{"formula": "Ga4TeSe2S", "sg": "P3m1", "xc": "PBE+D3", "enthalpy of formation [eV per atom]": -0.6}
{"formula": "lithium yttrium bromide (Li3YBr6)", "sg": "Fm-3m", "xc": "PBEsol", "enthalpy of formation [eV per atom]": -1.6}
{"formula": "Fe2Co3Ni3", "sg": "P4mm", "xc": "PBE", "remark": "doubtful: it includes the strain energy of another functional's geometry", "enthalpy of formation [eV per atom]": 0.0}
{"formula": "copper(II) selenide (CuSe)", "sg": "P4/nmm", "xc": "PBE+D3(BJ)", "enthalpy of formation [eV per atom]": 0.0, "observed": "CuSe (P63/mmc): formation enthalpy -39.5 kJ/mol (298 K)"}
{"formula": "Pb2HfRuO6", "sg": "P4mm", "xc": "PBE", "enthalpy of formation [eV per atom]": -1.7}
{"formula": "Ga3ScO6", "sg": "R-3", "xc": "PBEsol", "enthalpy of formation [eV per atom]": -2.4}
{"formula": "InSn2", "sg": "P2", "xc": "PET-MAD-S 1.6 (machine-learned potential)", "enthalpy of formation [eV per atom]": 0.1}
{"formula": "WBiBr", "sg": "P-6m2", "xc": "PBE+D3(BJ)", "enthalpy of formation [eV per atom]": 0.4}
{"formula": "Fe4Ir2PtNi", "sg": "C2/m", "xc": "PBE", "enthalpy of formation [eV per atom]": -0.1}
{"formula": "ordered In0.5Ga0.5Se0.5Te0.5", "sg": "Fmmm", "xc": "SevenNet-0 (machine-learned potential)", "enthalpy of formation [eV per atom]": -0.4}
{"formula": "ordered Zr0.5Ti0.5Ge", "sg": "P4/mmm", "xc": "PET-OMAD-S (machine-learned potential)", "enthalpy of formation [eV per atom]": -0.6}
{"formula": "DyCrSe3", "sg": "Pnma", "xc": "PBE", "enthalpy of formation [eV per atom]": -1.4}
{"formula": "LaY3O6", "sg": "R-3", "case": "R3 configuration, 12% heteroatomic pairs", "xc": "PBEsol", "enthalpy of formation [eV per atom]": -3.6}
{"formula": "ordered In0.8Ga0.2P0.4As0.6", "sg": "R3m", "xc": "PET-OMat-S (machine-learned potential)", "enthalpy of formation [eV per atom]": -0.2}
{"formula": "Ta2TiSi6", "sg": "C222", "xc": "PBE", "enthalpy of formation [eV per atom]": -0.5}
{"formula": "ordered ScGa0.5Al0.5O3", "sg": "P-6m2", "xc": "PBEsol", "enthalpy of formation [eV per atom]": -3.1}